## AuAg3 (C2/m), neutral Au vacancy, 36 atoms/cell
MS-B86bl results
near-Fermi-level density of states (DOS, window half-width ≈ 0.4 eV): 0.269 states/eV per atom

## AuCuF6 (P21/c), (010) slab, 5.5 Å thick film
r2SCAN results
valence band maximum below the vacuum level: 9.04 eV

## Ni2Al3 (I4/mmm)
r2SCAN results
calculated VBM–CBM gap: 0.00 eV

## Zr4AgZn (P4/mmm)
SevenNet-0 (machine-learned potential) results
cell volume per atom: 21.3 Å³ per atom

## Rb4IrO4 (C2/m)
LDA results
max. atomic spin moment m_s: 1.526 μB

## InSb2Te2Se2 (P2/m)
rev-vdW-DF2 results
calculated VBM–CBM gap: 0.00 eV

## Hf2Nb2CN3 (P4/mmm), substitutional Mo on the Hf site (next to 6 N), 1 of 8 replaced
r2SCAN results
near-Fermi-level density of states (DOS, window half-width ≈ 0.4 eV): 0.339 states/eV per atom

## Sn4PtS9Se (P3m1), neutral Sn-on-S antisite (site 5 of 9), 45-atom cell
r2SCAN+D3(BJ) results
mean radial displacement of the defect's first coordination shell (positive outward): 0.061 angstrom
maximum host-atom displacement: 0.915 angstrom

## Ag2AlTe3 (Cc), (010) surface, 6.6 Å film
r2SCAN+SOC results
remark: doubtful: it includes the strain energy of another functional's geometry
surface energy γ: 0.36 J/m^2

## CeIr2Ge2 (P4/nmm), (100) slab, 8.4 Å thick film
r2SCAN results
near-Fermi-level density of states (DOS, window half-width ≈ 0.2 eV): 1.002 states/eV per atom
spin polarization near E_F: 19.11 %
max. atomic spin moment m_s: 0.744 μB

## HfTa2Nb2, (0001) film, roughly 10 angstroms thick, using the ordered phase's crystallographic axes, outermost tantalum atoms replaced by titanium
r2SCAN results
near-Fermi-level density of states (DOS, window half-width ≈ 0.2 eV): 1.199 states/eV per atom
spin polarization near E_F: 10.75 %
max. atomic spin moment m_s: 1.343 μB

## Ti3MoRu2 (P4/mmm), Au substituting for Ru, 1 in 8
HSE06 results
near-Fermi-level density of states (DOS, window half-width ≈ 0.4 eV): 0.510 states/eV per atom

## Ti3VSi2Ge2 (Pmmm), neutral antisite vanadium on the Ti sublattice (site 2 of 3), 32 atoms/cell
r2SCAN results
near-Fermi-level density of states (DOS, window half-width ≈ 0.4 eV): 0.602 states/eV per atom

## Ca2PbI6 (P-31m), sheet, 3 layers
HISS+SOC results
E_vac − E_CBM: 3.59 eV

## CuSbSe (Pmn21), (100) slab, 3.8 Å thick film
HSE06 results
remark: doubtful: this k-mesh is coarse for a metal
E_vac − E_CBM: 4.25 eV

## Au2SbTe (R-3m)
r2SCAN+SOC results
cell volume per atom: 23.5 Å³ per atom

## ScPbIO6 (P312), (11-20) slab, 8.1 Å thick film
PBEsol results
E_vac − E_CBM: 5.42 eV

## VPd5 (Cmmm), (100) slab, 7.7 Å thick film
LDA results
magnetization M: 0.16 μB per atom

## KP (P212121), (100) surface, 12.0 Å film
PBEsol+D3(BJ) results
valence band maximum below the vacuum level: 2.45 eV

## CuHg2InSe4 (Cm), (010) slab, 4.2 Å thick film
HSE06 results
calculated lowest direct bandgap: 2.177 eV

## Pd3Zn2Al2 (R-3m), (0001) slab, 20.4 Å thick film
r2SCAN+rVV10 results
near-Fermi-level density of states (DOS, window half-width ≈ 0.2 eV): 0.288 states/eV per atom

## Mg2LaSnGe (I4mm)
HSE06 results
remark: doubtful: it includes the strain energy of another functional's geometry
formation energy: -0.57 eV per atom

## In4S3Se3 (Pm)
r2SCAN+D3(BJ) results
electron effective mass m*: 0.17 m_0

## Mo3S3I (R-3), substitutional Te on the I site, 1 of 4 replaced
PET-MAD-S 1.6 (machine-learned potential) results
substitution energy: 0.57 eV

## Ca3Ni3Ga8 (P-1), substitutional Zn on the Ga site (7-fold site), 1 of 16 replaced
HSE06 results
near-Fermi-level density of states (DOS, window half-width ≈ 0.4 eV): 0.268 states/eV per atom

## SrNiSiN (P4/nmm), (100) slab, 7.5 Å thick film
LDA results
near-Fermi-level density of states (DOS, window half-width ≈ 0.2 eV): 0.285 states/eV per atom

## Co4Ni5 (I4/mmm)
EAM (force field) results
shear modulus (VRH average): 74.78 GPa
VRH-averaged elastic modulus E: 197.0 GPa
elastic constant C11: 307.1 GPa
elastic constant C12: 78.02 GPa
elastic constant C13: 152.8 GPa
elastic constant C33: 232.6 GPa

## Y8SbTe4Se3 (R-3m), Br substituting for Te (site 1 of 2), 1 in 8
PBEsol results
near-Fermi-level density of states (DOS, window half-width ≈ 0.4 eV): 0.473 states/eV per atom

## Sr2Cu2Zn (Immm), (100) slab, 4.2 Å thick film
LDA results
remark: doubtful
electron work function: 2.73 eV

## Ti2Rh5Si (Pbam), neutral Si-on-Rh antisite (next to 6 Rh, 2 Si and 4 Ti), 32-atom cell
r2SCAN results
near-Fermi-level density of states (DOS, window half-width ≈ 0.4 eV): 0.367 states/eV per atom

## In3Te4 (R-3m), Ti substituting for In (site 2 of 2), 1 in 12
r2SCAN results
near-Fermi-level density of states (DOS, window half-width ≈ 0.4 eV): 0.290 states/eV per atom

## V3Mo5N8 (P-3m1), neutral Mo vacancy (site 2 of 3), 32 atoms/cell
PBEsol results
near-Fermi-level density of states (DOS, window half-width ≈ 0.4 eV): 0.447 states/eV per atom